Simulation summary

With r2SCAN, we obtain for an O atom (bonded to 1 In and 3 Zn; to 2 In and 2 Zn without the defect; 3.93 Å from the defect) at an O vacancy (charge +2; the missing O was bonded to 1 In, 1 Ga and 1 Zn; nearest metals In at 2.2 Å, Zn at 2.2 Å, Ga at 2.8 Å, Zn at 3.1 Å and In at 3.5 Å) in amorphous InGaZnO4 of low density (5.24 g/cm³) (remark: such values missed their lab check; a learned potential made the glass; includes a lasting rearrangement of the glass) a nuclear quadrupole coupling constant C_Q of ¹⁷O of -3.18 MHz and a η (EFG) of 0.39.